With r²SCAN+U, we obtain for LiZn₅Ni₂₄O₃₀ [C2/m] a density of 6.69 g/cm³, an energy above competing phases of 26 meV/atom and a states at Fermi level of 0.16 per eV per atom.